the Hf-Au-Al compound HfAu2Al (space group Fm-3m, cubic) was studied in HSE, where its density of states within about 0.2 eV of the Fermi level equals 0.253 states/eV per atom and its mean Fermi velocity equals 9.577 10⁵ m/s.

Within r²SCAN, In4Al3Sb3As4 (space group R3m, rhombohedral) (with the lattice vectors of In4Ga3Sb3As4) (remark: without LO-TO splitting) is found to have a highest zone-center phonon of 357 cm-1.

Within PBEsol+DMFT, the Y-Ru-Ir compound YRuIr (space group Imma, orthorhombic) (biaxially strained by -1.5% in the (001) plane) is found to have a largest lasting moment of a d shell in the paramagnet of 0.168 μB, a largest instantaneous moment of a d shell of 1.555 μB and a mass enhancement of the quasiparticles of 1.127.

the W-Pt-Au compound WPtAu (space group I4mm, tetragonal) was studied in r²SCAN, where its density equals 19.91 g/cm³, its mean distance to the nearest neighbour equals 2.740 Å, its lattice constant a equals 2.812 Å, its lattice constant c equals 12.15 Å and its mean distance from the Au site to its 12 nearest neighbours equals 2.876 Å.

Within HSE, the vanadium palladium silicide VPdSi (space group P63/mmc, hexagonal) is found to have a theoretical band gap of 0.00 eV.

the La-Ti-Mn compound LaTi2Mn3 (space group P4/mmm, tetragonal) was studied in PBEsol+U, where its density of states within about 0.2 eV of the Fermi level equals 1.157 states/eV per atom, its spin polarisation near the Fermi level equals -36.45 % and its largest spin moment on one atom equals 2.431 μB.

Within r²SCAN, the Al-La-Ag compound AlLaAg2 (space group R-3m, rhombohedral) is found to have an elastic constant C13 of 56.99 GPa, an elastic constant C33 of 60.87 GPa, an elastic constant C44 of 27.26 GPa, a Poisson's ratio (Hill average) of 0.336, a longitudinal speed of sound in a polycrystal of 3.774 km/s and a transverse speed of sound in a polycrystal of 1.875 km/s.

Within r²SCAN, Zn3SnS2Se2 (space group Cmmm, orthorhombic) (remark: without LO-TO splitting) is found to have a highest zone-center phonon of 248 cm-1.

Within PBEsol on HSE06 bands + SOC, pseudocubic Si3P4 (space group P-43m, cubic) (biaxially strained by +1.5% in the (110) plane) (remark: doubtful) is found to have an electron mobility at 300 K (mean over directions) of 257.2 cm²/(V s) and an electron mobility at 300 K (in the strained plane, on average) of 289.4 cm²/(V s).

the calcium copper oxide Ca2CuO3 (space group Immm, orthorhombic) (uniaxial [001] strain of +1.5%, laterally clamped) was studied in DFT-LDA, where its density of states within about 0.2 eV of the Fermi level equals 0.123 states/eV per atom.

the Au-Ag-Sn compound AuAg2Sn (space group P3m1, trigonal) was studied in r²SCAN, where its theoretical band gap equals 0.00 eV.

Within M06, ordered Ba0.5Sr0.5Te (space group P4/mmm, tetragonal) (under uniaxial strain of +2% in the [001] direction) is found to have a theoretical smallest direct gap of 3.071 eV.

Within HSE, HfRhNiCu (space group Pmmm) is found to have a formation energy of -0.61 eV/atom.

ordered Sn0.5Si0.5S2 (space group I-4, tetragonal) was studied in r²SCAN, where its volume equals 25.5 Å³/atom.

Within r²SCAN0, the lithium indium zirconium selenide LiInZrSe3 (space group P21/m, monoclinic) is found to have a volume of 25.4 Å³/atom.

Within SOGGA, the Zr-Pt-Ga compound ZrPtGa (space group P63/mmc, hexagonal) (under uniaxial strain of +1.5% in the [11-20] direction) is found to have a density of states within about 0.2 eV of the Fermi level of 0.510 states/eV per atom and a uniaxial stress, positive in tension of 3.331 GPa.

Within PET-MAD-S 1.6 (machine-learned potential), the Ag-Cu compound Ag5Cu (space group Pmmm, orthorhombic) is found to have a volume of 16.5 Å³/atom.

Within r²SCAN+D3(BJ), Zn2P2Se5S (space group P1) (remark: doubtful) is found to have a hole mass (harmonic mean over directions) of 0.635 m_e.

Within PET-OMat-S (machine-learned potential), the Hf-Zr-Cr-Mo compound HfZrCr3Mo (space group R3m, rhombohedral) is found to have a formation energy of -0.08 eV/atom.

Within HSE, the Ni-Cu-In compound NiCuIn4 (space group P4/mmm, tetragonal) (with the lattice vectors of NiAgIn4) is found to have a density of states within about 0.2 eV of the Fermi level of 0.317 states/eV per atom.

LaLuP2 (space group P4/mmm) was studied in r²SCAN, where its formation energy equals -1.71 eV/atom.

GaAl2P2Sb (space group I-4m2, tetragonal) was studied in PBEsol on HSE06 bands + SOC, where its electron mobility at 300 K (mean over directions) equals 360.3 cm²/(V s), its electron mobility at 300 K (in the basal plane) equals 492.1 cm²/(V s), its electron mobility at 300 K (along c) equals 96.71 cm²/(V s), its electron mobility at 300 K (along the stress) equals 96.71 cm²/(V s), its electron mobility at 300 K (across the stress, on average) equals 492.1 cm²/(V s) and its hole mobility at 300 K (mean over directions) equals 592.3 cm²/(V s).

ordered Si0.5Ge0.25Sn0.25 (space group R-3m, rhombohedral) was studied in HSE (remark: without LO-TO splitting), where its highest zone-center phonon equals 474 cm-1.

BAl4Sb5 (space group Cm, monoclinic) was studied in AM05, where its formation energy equals 0.09 eV/atom.